First-principles data

second transition state in the aqueous cleavage of the Ti-O bond of TiF3-OSi(OH)3 (a cluster model of a silicate of Ti) by HF with H3O⁺, 3 further explicit waters, etchant at 1 mol/L, its parts already together, a path on which the metal first binds the new group; at this point: H transfer
functional: ωB97M-V/SMD//B3LYP-D4
Ti-O Wiberg bond order (bond to the leaving group): 0.42
intrinsic atomic orbital charge on the central Ti: 1.67 e
intrinsic atomic orbital charge on the leaving O: -0.93 e

reactant complex of the gas-phase protolysis TiCpCl3 + N2H4 → Ti(NH2NH)CpCl2 + HCl, singlet spin state
functional: r²SCAN-D4//ωB97X-D3(BJ)
remark: not checked against measurements
enthalpy at 298 K relative to the separated reactants: -44.5 kJ/mol